We ran r2SCAN on an In atom (neighbours O at 2.09, 2.10, 2.11, 2.11 and 2.18 Å; nearest metal In at 3.05 Å; 2.42 Å from the defect) at an O vacancy (charge +2; the missing O was bonded to 2 In, 1 Ga and 1 Zn; nearest metals Ga at 2.2 Å, Zn at 2.4 Å, In at 2.4 Å, In at 3.0 Å and Zn at 3.4 Å) in InGaZnO₄ with an amorphous structure (remark: not checked against measurements; a learned potential made the glass; without the cell's charged background, about 0.2 eV higher per unit of positive charge; with the core hole its sign may differ) and found that its initial-state chemical shift of the In 1s binding energy from its mean in the defect-free film is 0.06 eV and its initial-state indium 1s core-electron binding energy minus that of the same atom without the defect is 0.48 eV. We ran HSE06 ΔSCF on r2SCAN+rVV10 geometries on a C atom (in C6H15O3Si; bonded to 3 H and C; one of 3 alike) of the adsorbed product of the step O-H* + Si(OEt)4 → O-Si(OEt)3* + EtOH on α-cristobalite SiO2(101) with 4.9 single silanols per nm² (coverage 0.61 per nm²) (remark: not checked against measurements; the product may have lower forms) and found that its core-level C 1s binding-energy shift (relative to C bonded to 3 H and C in gaseous Si(OEt)4) is -0.08 eV.